First-principles data

Within r²SCAN+rVV10, the reaction SiH2(g) + CH3* → CH2(SiH3)* (insertion in a surface bond) at a surface Si atom on otherwise H-covered 4H-SiC(11-20) (a neighbouring C bears H, 1.07 nm² cell) is found to have a saddle-point distance R(Si···C) of the bond formed in the reaction of 2.31 Å, a saddle-point distance R(Si···H) of the bond formed in the reaction of 1.51 Å, a TS bond length of the scissile C-H bond of 1.55 Å and a lower bound on the magnitude of the unstable-mode frequency at the transition state of 1139 cm^-1.